Compound & System & Theory & Remark & ΔE_B(Ga 2p) with respect to the pristine-film Ga average [eV] \\
\hline
a-InGaZnO4 (low density, 5.53 g/cc) & Ga atom (neighbours O at 1.77, 1.86, 1.86 and 1.88 Å; nearest metal Ga at 3.02 Å), defect-free, melt-quenched sample 7 & LAK ΔSCF on r2SCAN geometries & not checked against measurements; a learned potential made the glass & -0.21 \\